First-principles data

Compound & System & Method & Remark & Initial-state shift in the 1s binding energy of one carbon atom caused by the defect centered 1.6 Å away [eV] & Defect-induced ΔE$_B$(C 1s) (initial state, averaged over 3 atoms 1.7 Å from the defect center) [eV] & Initial-state shift in the 2p binding energy of one silicon atom caused by the defect centered 2.8 Å away [eV] & Initial-state ΔBE(Si 2p) due to the defect (avg. of 8 atoms, lower ΔBE of 2 site types 3.0 Å from defect center) [eV] & Defect-induced chemical shift of the silicon 2p binding energy (initial state, one atom, higher-valued of 2 environments at 3.0 Å from the defect centre) [eV] & Defect-induced ΔE$_B$(Si 2p) (initial state, averaged over 2 atoms 3.1 Å from the defect center) [eV] \\
\hline
SiO$_2$/4H-SiC (polar faces) & C on Si's site (charge 0; 5.8 Å into the 4H-SiC from the interface at the Si face (0001) of 4H-SiC; nearest its centre are C at 0.0 Å, C at 1.6 Å and C at 1.7 Å) in a stack & PBEsol on HSE06 geometries & atoms' shifts narrowly missed their lab check; one small model of the interface & 0.71 & 0.74 & -0.04 & 0.01 & 0.05 & 0.07 \\